Calculated properties

Q: What does r2SCAN give for Zr₃AsS₄ in R-3m, No. 166?
A: The net moment is 0.00 μB per atom.

Task: estimate the r2SCAN+rVV10 result for NiHf₄Te₃ in P4/nmm, No. 129.
Answer: net moment 0.00 μB per atom

Q: What does r2SCAN give for CsCuAl₂Hf₄N₈ in P-3m1, No. 164?
A: The net moment is 0.00 μB per atom.

Task: estimate the r2SCAN result for Sr2HoOsO6 in I4/m (remark: 4f moments left out).
Answer: net moment 0.00 μB per atom